Task: estimate the r2SCAN on HSE06 geometries result for the Au-Ge pair (Au_Si–Ge_Si) in diamond cubic silicon (space group #227) (charge 0, spin 3/2, about C3v symmetry, nucleus: Si with 4 Si at 2.35 to 2.36 Å, 6.02 Å from the atom with the most spin, mean of 3 alike) (remark: the ground state is unsure; the isotropic part lacks core polarization).
Answer: isotropic HFCC of ²⁹Si -8.09 MHz and anisotropic ²⁹Si hyperfine constant b (A∥ = a + 2b) -1.49 MHz

Task: estimate the PBEsol on HSE06 geometries result for As on Si's site next to Sc on Si's site in 4H-SiC (space group P63mc) (4H polytype, charge +1, spin 1/2, on the hexagonal site of Si and the quasi-cubic site of Si, about Cs symmetry, nucleus: Si with 4 C at 1.86 to 1.88 Å, 1.86 Å from the atom with the most spin, mean of 2 alike) (remark: the isotropic part lacks core polarization).
Answer: isotropic HFCC of ²⁹Si 15.0 MHz and anisotropic ²⁹Si hyperfine constant b (A∥ = a + 2b) 0.54 MHz

Q: What does HSE06 give for the P-Ti pair (P_Si–Ti_Si) in β-silicon nitride (charge 0, spin 1/2, about C1 symmetry, nucleus: Si with 4 N at 1.73 to 1.74 Å, 4.59 Å from the atom with the most spin) (remark: the isotropic part lacks core polarization)?
A: The isotropic HFCC of ²⁹Si is -8.70 MHz and the anisotropic ²⁹Si hyperfine constant b (A∥ = a + 2b) is -0.67 MHz.